DFT results

HISS run on InCu3Au4Sn4 (C2/m), (100) surface, 19.9 Å film finished: mean density of states in a window of roughly ±0.2 eV centred on EF = 0.264 states/eV per atom
HSE run on Mo (Pm-3n), (001) surface, 10.6 Å film finished: mean density of states in a window of roughly ±0.2 eV centred on EF = 0.633 states/eV per atom
HSE run on Au2AgZn(110) slab (P4/mmm, No. 123), 6.3 Å film (remark: doubtful) finished: mean density of states in a window of roughly ±0.2 eV centred on EF = 0.253 states/eV per atom
r²SCAN run on FeNb2S6 (C2/m, No. 12) finished: mean density of states in a window of roughly ±0.2 eV centred on EF = 0.187 states/eV per atom, near-EF spin polarization = -16.84 %, largest local magnetic moment (spin contribution) = 2.514 Bohr magnetons
GGA-PBEsol run on NiCu3Al(11-20) slab (R3m, No. 160), 9.1 Å film finished: mean density of states in a window of roughly ±0.2 eV centred on EF = 0.586 states/eV per atom, largest local magnetic moment (spin contribution) = 0.275 Bohr magnetons
r²SCAN run on Co2Ga2Ge(10-10) slab (P-3m1, No. 164), 13.7 Å film finished: mean density of states in a window of roughly ±0.2 eV centred on EF = 0.735 states/eV per atom
GGA-PBEsol run on Pt2Zn4AlSi(11-20) slab (P-6m2, No. 187), 4.2 Å film finished: mean density of states in a window of roughly ±0.2 eV centred on EF = 0.455 states/eV per atom
HSE03 run on MgY3Ir2 (P4/mmm), (101) surface, 9.9 Å film finished: mean density of states in a window of roughly ±0.2 eV centred on EF = 0.636 states/eV per atom
optPBE-vdW run on Mn6CN2(11-20) slab (P-31m, No. 162), 9.4 Å film finished: mean density of states in a window of roughly ±0.2 eV centred on EF = 0.932 states/eV per atom, near-EF spin polarization = 2.04 %, largest local magnetic moment (spin contribution) = 2.988 Bohr magnetons
r2SCAN+rVV10 run on NiCu4Al5 (P4/mmm), (101) surface, 5.8 Å film (remark: doubtful) finished: mean density of states in a window of roughly ±0.2 eV centred on EF = 0.414 states/eV per atom
optB88-vdW run on PdAuSnSb, thin (11-20)-oriented layer, about 8 Å thick finished: mean density of states in a window of roughly ±0.2 eV centred on EF = 0.457 states/eV per atom
HSE run on Ta4Ga2C, thin (100)-oriented layer, about 7 Å thick (on the ordered crystal's own axes), with Nb for the outermost Ta finished: mean density of states in a window of roughly ±0.2 eV centred on EF = 0.451 states/eV per atom
r2SCAN+rVV10 run on Hf6N5 (C2/m), (110) surface, 9.1 Å film finished: mean density of states in a window of roughly ±0.2 eV centred on EF = 0.411 states/eV per atom
HSE run on TiRh2Sn (I4/mmm) finished: mean density of states in a window of roughly ±0.2 eV centred on EF = 0.120 states/eV per atom
GGA-PBEsol run on Nb8Ru (I4/mmm, No. 139) finished: mean density of states in a window of roughly ±0.2 eV centred on EF = 0.875 states/eV per atom, modulus of rigidity (Hill average) = 58.63 GPa, Young's modulus (Voigt–Reuss–Hill average) = 160.3 GPa, elastic stiffness c11 = 308.3 GPa, elastic stiffness c12 = 141.3 GPa, elastic stiffness c13 = 149.7 GPa
r2SCAN+rVV10 run on MoRuNi (P21/m), (010) surface, 10.6 Å film finished: mean density of states in a window of roughly ±0.2 eV centred on EF = 1.008 states/eV per atom
HISS run on TaMn4Al3(110) slab (P4/mmm, No. 123), 8.5 Å film finished: mean density of states in a window of roughly ±0.2 eV centred on EF = 0.333 states/eV per atom, near-EF spin polarization = -23.75 %, largest local magnetic moment (spin contribution) = 4.189 Bohr magnetons
GGA-PBEsol run on Mo2C(010) slab (Pnnm, No. 58), 7.8 Å film finished: mean density of states in a window of roughly ±0.2 eV centred on EF = 0.818 states/eV per atom
EV93 run on Ag2CuAl2(10-11) slab (R-3m, No. 166), 9.9 Å film finished: mean density of states in a window of roughly ±0.2 eV centred on EF = 0.334 states/eV per atom
SCAN+rVV10 run on Ca2MgPd2(010) slab (Immm, No. 71), 11.7 Å film finished: mean density of states in a window of roughly ±0.2 eV centred on EF = 0.463 states/eV per atom
r²SCAN run on Pd6AuZn2 (Fmmm, No. 69) finished: mean density of states in a window of roughly ±0.2 eV centred on EF = 0.478 states/eV per atom
r2SCAN+rVV10 run on Co4AgSe8 (F-43m), (001) surface, 10.0 Å film finished: mean density of states in a window of roughly ±0.2 eV centred on EF = 0.544 states/eV per atom
vdW-DF3-opt1 run on RhCu3(100) slab (I4/mmm, No. 139), 5.5 Å film finished: mean density of states in a window of roughly ±0.2 eV centred on EF = 1.116 states/eV per atom
GGA-PBEsol run on Mn3B2(101) slab (P4/mbm, No. 127), 5.1 Å film finished: mean density of states in a window of roughly ±0.2 eV centred on EF = 0.878 states/eV per atom, near-EF spin polarization = 19.31 %, largest local magnetic moment (spin contribution) = 2.728 Bohr magnetons
GGA-PBEsol run on Mo3MnAl2C2 (P3m1, No. 156) finished: mean density of states in a window of roughly ±0.2 eV centred on EF = 0.468 states/eV per atom, near-EF spin polarization = -25.78 %, modulus of rigidity (Hill average) = 120.7 GPa, Young's modulus (Voigt–Reuss–Hill average) = 301.6 GPa, elastic stiffness c11 = 344.7 GPa, elastic stiffness c12 = 102.4 GPa
v2-sregTM run on Zr2Zn3 (P4/mbm) finished: mean density of states in a window of roughly ±0.2 eV centred on EF = 0.365 states/eV per atom
GGA-PBEsol run on V8Mo(100) slab (I4/mmm, No. 139), 8.9 Å film finished: mean density of states in a window of roughly ±0.2 eV centred on EF = 1.225 states/eV per atom
MVS run on CaCrO3, (001) film, about 8 Å thick, with Se for the outermost O finished: mean density of states in a window of roughly ±0.2 eV centred on EF = 0.390 states/eV per atom, near-EF spin polarization = 100 %, largest local magnetic moment (spin contribution) = 2.670 Bohr magnetons
HSE12s run on ZrTi2Ni9(0001) slab (R-3m, No. 166), 12.5 Å film finished: mean density of states in a window of roughly ±0.2 eV centred on EF = 0.200 states/eV per atom
BEEF-vdW run on FeCoPt2 (I4/mmm, No. 139) finished: mean density of states in a window of roughly ±0.2 eV centred on EF = 0.606 states/eV per atom, mean magnitude of the group velocity on the Fermi surface = 4.294 10⁵ m/s, near-EF spin polarization = -39.29 %, largest local magnetic moment (spin contribution) = 2.987 Bohr magnetons
HSE run on ZrMoGe(010) slab (Pnma, No. 62), 5.3 Å film finished: mean density of states in a window of roughly ±0.2 eV centred on EF = 0.674 states/eV per atom
GAM run on NiAg2Zn5(100) slab (I4/mmm, No. 139), 6.0 Å film (remark: doubtful) finished: mean density of states in a window of roughly ±0.2 eV centred on EF = 0.415 states/eV per atom